Computed values

PBEsol predicts that the band of the N-C stretch of CH3 bonded to N (mixed with the N-C stretch of CH2 bonded to C and N; C-C stretch of CH3 bonded to C; the higher in wavenumber of 2 such; one mode per cell) at the reacting site after the step N-H* + Hf(NEtMe)4 → N-Hf(NEtMe)3* + HNEtMe on NH₂-functionalized (101) face of α-cristobalite SiO₂ (4.9 groups/nm²) (in-plane cell area of 1.6 nm²) (remark: such values missed their lab check in r2SCAN+rVV10; one of several forms of this termination; the product may have lower forms) has a wave number (harmonic) of 1133 1/cm.
PBEsol gives the band of the bend of OH bonded to two Hf (the 5th highest in wavenumber of 6 such; one mode per cell) at the reacting site after the step O-H* + TaCl5 → O-TaCl4* + HCl on hydroxylated (1̄11) surface of monoclinic HfO₂ with 2.3 terminal OH/nm² and 2.3 bridging OH/nm² (in-plane cell area of 1.3 nm²) (remark: such values missed their lab check in r2SCAN+rVV10; the product may have lower forms; less sure, as it couples to atoms that were held) a wave number (harmonic) of 911 1/cm.